In3Sn2 (R-3m) / DFT (r2SCAN) / enthalpy of formation 0.10 eV atom⁻¹
La3Mg2Bi6 (C2/m) / r2SCAN+rVV10 / enthalpy of formation -0.83 eV atom⁻¹
ZnVO3 (No. 62) / r2SCAN+U / enthalpy of formation -2.10 eV atom⁻¹
La2Pd6B (No. 164) / DFT (r2SCAN) / enthalpy of formation -0.72 eV atom⁻¹